Task: estimate the DFT (LDA) result for monoclinic ordered Sr2SnSb0.5P1.5 (Cm, No. 8) (remark: doubtful: it includes the strain energy of another functional's geometry).
Answer: enthalpy of mixing ΔH_mix from the Cmc21 end members Sr2SnSb2 and Sr2SnP2 12.29 meV per atom

Task: estimate the hybrid DFT (HSE06) result for monoclinic ordered Sr2SnSb1.5P0.5 (Cm, No. 8).
Answer: enthalpy of mixing ΔH_mix from the Cmc21 end members Sr2SnSb2 and Sr2SnP2 29.64 meV per atom